{"compound": "tetragonal MnTe (manganese telluride)", "space_group": "I-4m2, tetragonal", "system": "Bi_Te, 1 in 16", "method": "TASK", "highest spin magnetic moment among all atomic sites [μB]": 4.455}
{"compound": "rhombohedral Mg2Pb3S4Se", "space_group": "R-3m, rhombohedral", "system": "(11-20)-oriented surface, 8.0 Å film", "method": "HSEsol", "remark": "doubtful: the cells may differ in a second way, such as a distortion that only some of them made, so their differences needn't come from the stated change", "computed E_g (direct) [eV]": 2.369}
{"compound": "rhombohedral SrNiCuSi", "space_group": "R3m, rhombohedral", "system": "(11-20)-oriented surface, 4.0 Å film", "method": "r2SCAN", "DOS within ~0.2 eV of E_F [states/eV per atom]": 0.947}
{"compound": "pyrite-type tin dioxide", "space_group": "Pa-3, cubic", "system": "Mo_Sn, 6.25% Mo", "method": "HSE06", "computed widest band gap in the vicinity of the Fermi level [eV]": 1.499, "computed energy gap between occupied and unoccupied states [eV]": 0.771, "total spin moment m_s of the cell [μB]": 1.998, "highest spin magnetic moment among all atomic sites [μB]": 1.717, "expt.": "undoped SnO2 (rutile, P42/mnm): band gap 3.7 eV"}